Computed values

Q: What does r²SCAN+rVV10 give for the band of the O-H stretch of weakly hydrogen-bonded OH bonded to Si (one mode per cell) at the reacting site after the step Hf-O-H* + SiMe3(NMe2) → Hf-O-SiMe3* + HNMe2 (earlier: HfCl4 binds at O-H and loses Cl as HCl, then H2O replaces the grafted group's Cl with OH, releasing HCl (three times)) on α-cristobalite SiO2(101) slab bearing 4.9 single silanols (≡Si-OH) per square nanometer of surface (1.6 nm² cell) (remark: not checked against measurements; the product may have lower forms)?
A: The infrared intensity (per cell, field normal to the surface) is 74 km/mol.

Q: What does rev-vdW-DF2 give for the band of the C-H stretch of CH2 bonded to C and Ru (the higher in wavenumber of 2 such; one mode per cell) at the reacting site after the step Pt(MeCp)Me3 → C9H15Pt* + H* (Pt(MeCp)Me3 dissociates at a C-H bond of the ring's methyl) on Ru(0001), with a quarter layer of O in hcp hollows (2×2) (1.0 nm² cell) (remark: not checked against measurements; the product may have lower forms)?
A: The infrared intensity (per cell, field normal to the surface) is 0.2 km/mol.

Q: What does PBEsol give for the band of the rock of CH3 bonded to Si (mixed with the antisymmetric Si-C stretch of CH3 bonded to Si; the 2nd highest in wavenumber of 3 such; 2 modes per cell) at the reacting site after the step N-H* + SiMe3(NMe2) → N-SiMe3* + HNMe2 on β-Si3N4(10-10) with NH2 and NH coverages of 4.5 and 4.5 nm⁻² (1.3 nm² cell) (remark: not checked against measurements; the product may have lower forms; rough, from few k-points)?
A: The infrared intensity (per cell, summed over both in-plane directions) is 48 km/mol.

Task: estimate the r²SCAN+rVV10 result for the band of the bend of SiH bonded to three Si (2 modes per cell) at the reacting site after the step O-H* + HfCl4 → O-HfCl3* + HCl on (OH + H)/Si(100)-(2×1) with one pair on every dimer and all pairs oriented alike along the row (1.2 nm² cell) (remark: not checked against measurements; the product may have lower forms).
Answer: infrared intensity (per cell, field normal to the surface) 0.9 km/mol

Task: estimate the PBEsol result for the band of the bend of OH bonded to two Zn (the lower in wavenumber of 2 such; one mode per cell) at the reacting site after the step O-H* + SiH3(NiPr2) → O-SiH3* + HNiPr2 on amorphous InGaZnO4 with 6.9 OH per nm² (1.2 nm² cell) (remark: not checked against measurements; one small patch, and a learned potential made the glass; the product may have lower forms; less sure, as it couples to atoms that were held).
Answer: infrared intensity (per cell, field normal to the surface) 3.7 km/mol

Task: estimate the rev-vdW-DF2 result for the band of the bend of CH bonded to two C and Ir (mixed with the C-C stretch of CH bonded to two C and Ir; the highest in wavenumber of 6 such; one mode per cell) at the reacting site after the step RuCp2 → Ru(C5H5)* + C5H5* on O/Ir(111) at θ = 1/4 ML, fcc hollow sites, (2×2) (1.0 nm² cell) (remark: not checked against measurements; the product may have lower forms).
Answer: infrared intensity (per cell, field normal to the surface) 0.0 km/mol

Q: What does PBEsol give for the band of the antisymmetric C-H stretch of CH3 bonded to C (3 modes per cell) at the reacting site after the step O-H* + AlEt3 → O-AlEt2* + C2H6 on hydroxylated monoclinic HfO2(-111) with terminal and bridging OH densities of 2.3 and 2.3 nm⁻² respectively (1.3 nm² cell) (remark: not checked against measurements; the product may have lower forms; rough, from few k-points)?
A: The infrared intensity (per cell, summed over both in-plane directions) is 94 km/mol.